Simulation summary

formula	symmetry	system	theory	result
ErNiSi₂	Cmcm	(131)-oriented surface	RPBE	energy of N2's fragments side by side in RPBE -1.11 eV; adsorption energy of whole N2 in RPBE -0.40 eV
La₂Ru₂Al	Cmce	(010)-oriented surface	RPBE	energy of N2's fragments side by side in RPBE -0.88 eV